DFT results

1. CH3CO(a) → CH3(a) + CO(a) on the rhodium (111) surface: RPBE//rev-vdW-DF2 (remark: not checked against measurements) reaction energy at infinite separation of the adsorbed species -0.25 eV
2. otherwise H-covered Si(110), reaction Si2H5* + H* → SiH2* + SiH4(g) (elimination from an adsorbed fragment; the group's SiH3 leaves with the other site's H, and its Si atom bonds to that site) at two bonded surface atoms (Ge-Si2H5 and Ge-H), 1.25 nm² cell: HSE06-D3(BJ)//r2SCAN+rVV10 (remark: not checked against measurements) ΔE_rxn (to separated products) 1.72 eV, reaction energy (to the adsorbed products, before desorption) 1.48 eV, E_des of the gas-phase product 0.24 eV
3. removal of the CH3C(CH2)(CH3)N ligand from adsorbed W(CH3C(CH2)(CH3)N) on W(110) to form W* + CH3C(CH2)(CH3)N*: optB88-vdW//rev-vdW-DF2 (remark: this method puts whole depositions too far uphill) reaction energy at infinite separation of the adsorbed species -0.22 eV
4. elementary step cyclo[CH(O)CHCHCHCH]* → cyclo[CCHCH(O)CHCH]* + H* on the Ir(211) surface: RPBE//rev-vdW-DF2 (remark: not checked against measurements) reaction energy at infinite separation of the adsorbed species 0.50 eV
5. silicon-rich hydrogenated amorphous silicon nitride (SiN:H) with 13% H (modelled as Si52N56H16), reaction Si-N + H2O → Si-OH + H-N of one molecule with one Si-N bond, at one 1.75 Å bond picked as typical, with the attacked Si bonded to 1 H and 3 N, and the leaving N to 3 Si at angles of 108° and 125° to the bond: PBE0-D3(BJ) on r2SCAN+rVV10 geometries (remark: the same calculation in r2SCAN+rVV10 missed its lab check on reaction energies; the glass is a bond-switching model; the attacked bond doesn't fully break) energy of reaction from the separated gas molecule and glass, negative when energetically favored 0.97 eV
6. Si(111) terminated with one H per outermost Si atom, etch step (*Si)SiF3 + F2(g) → *SiF + SiF4(g) (F2 breaking the last Si-Si back bond), surface area of 1.15 nm² per cell: rev-vdW-DF2//r2SCAN+rVV10 (remark: not checked against measurements) energy of reaction between the separated reactants and the separated products -7.50 eV
7. reaction RuO(EtCp)* → RuO* + (EtCp)* on Ru(10-15): r2SCAN+rVV10//rev-vdW-DF2 (remark: this method puts whole depositions too far uphill) reaction energy at infinite separation of the adsorbed species -0.37 eV
8. the reaction RhCl(CO)2* → Rh(CO)2* + Cl* on Al/Rh-terminated RhAl(110): rev-vdW-DF2 (remark: this method puts whole depositions too far uphill) reaction energy at infinite separation of the adsorbed species -0.73 eV
9. densified a-SiO2, reaction Si-O + H2O → Si-OH + H-O of one molecule with one Si-O bond, for cleavage of one 1.62 Å bond selected for a low transition-state energy, where the attacked Si has 4 O neighbors and the departing O has 2 Si neighbors, with an Si–O–Si angle of 138°: r2SCAN on r2SCAN+rVV10 geometries (remark: the same calculation in r2SCAN+rVV10 missed its lab check on reaction energies; the glass is a bond-switching model) energy of reaction from the separated gas molecule and glass, negative when energetically favored -0.57 eV
10. reaction NbF5* + H* → NbF4* + HF* on Si-terminated NbSi2(10-12): r2SCAN+rVV10//rev-vdW-DF2 (remark: this method puts whole depositions too far uphill) reaction energy at infinite separation of the adsorbed species 1.03 eV
11. clean C54-TiSi2(001) surface, reaction EtOH → C2H5O* + H* (by C-H scission, with further changes of bonds; EtOH = ethanol), A = 1.57 nm² per cell: r2SCAN+rVV10 (remark: not checked against measurements; other bonds change too; the slab has a lower form) reaction energy with the products still adsorbed, referenced to the separated reactants -0.27 eV
12. bond-breaking step that turns adsorbed AlCl3 into adsorbed AlCl2 plus chlorine adatom on Al/Sc-terminated Al3Sc(111): optB88-vdW//rev-vdW-DF2 (remark: this method puts whole depositions too far uphill) reaction energy at infinite separation of the adsorbed species -0.21 eV